{"formula": "silicon", "case": "Zn–C complex (Zn_Si–Cᵢ), net spin 1 μB at charge -1 and 0 μB at charge -2, in a metastable form at charge -1", "xc": "DD-r2SCAN", "remark": "the same atoms are lower as another defect; such values missed their lab check", "Franck–Condon shift d_FC in charge state -1, from the geometry of charge state -2 [eV]": 0.10, "Huang–Rhys S of the final charge state -1 after a vertical transition at the geometry of charge state -2": 3.1, "effective phonon energy at charge -1, -1/-2 configuration coordinate [meV]": 31, "Franck–Condon shift d_FC in charge state -2, from the geometry of charge state -1 [eV]": 0.10, "Huang–Rhys S of the final charge state -2 after a vertical transition at the geometry of charge state -1": 3.1, "effective phonon energy at charge -2, -1/-2 configuration coordinate [meV]": 32}
{"formula": "3C-silicon carbide", "sg": "F4̄3m, No. 216", "case": "H interstitial defect (Hᵢ), net spin 1 μB at charge 0 and 0 μB at charge -1, in a metastable form at charge 0", "xc": "DD-r2SCAN", "remark": "one charge is never the lowest (negative U); such values missed their lab check", "Franck–Condon shift d_FC in charge state 0, from the geometry of charge state -1 [eV]": 0.53, "Huang–Rhys S of the final charge state 0 after a vertical transition at the geometry of charge state -1": 7.6, "effective phonon energy at charge 0, 0/-1 configuration coordinate [meV]": 65, "Franck–Condon shift d_FC in charge state -1, from the geometry of charge state 0 [eV]": 0.52, "Huang–Rhys S of the final charge state -1 after a vertical transition at the geometry of charge state 0": 7.3, "effective phonon energy at charge -1, 0/-1 configuration coordinate [meV]": 66}